With r2SCAN+rVV10, we obtain for Fm-3m Ir(110) on I4/mcm AgAuF4(110) a shortest distance across of 2.04 Å and an interface dipole of -0.167 eV.
With r2SCAN+rVV10, we obtain for Fm-3m CoSi2(110) on I-42d AgGaSe2(101) a shortest distance across of 2.39 Å and an interface dipole of 0.348 eV.
Calculations on the cubic PrMg(100)/orthorhombic SrZrO3(101) interface, fit 2 with r2SCAN+rVV10 yield a shortest distance across of 2.48 Å and an interface dipole of 0.931 eV.
Calculations on the cubic Ca(110)/monoclinic Cu2SiSe3(010) interface with r2SCAN+rVV10 yield a shortest distance across of 2.82 Å and an interface dipole of -1.29 eV.
Calculations on the cubic NdZn(110)/tetragonal SrMoO4(001) interface with r2SCAN+rVV10 yield a shortest distance across of 2.34 Å and an interface dipole of -0.0861 eV.
With r2SCAN+rVV10, we obtain for the orthorhombic Cu2SnTe3(010)/tetragonal AgInS2(103) interface, fit 3 a shortest distance across of 2.23 Å and an interface dipole of -1.61 eV.
Calculations on the cubic Fe(100)/cubic VN(100) interface with r2SCAN+rVV10 yield a shortest distance across of 1.90 Å.
Calculations on the cubic YbHg(110)/orthorhombic Sc2S3(001) interface with r2SCAN+rVV10 yield a shortest distance across of 2.77 Å and an interface dipole of -0.868 eV.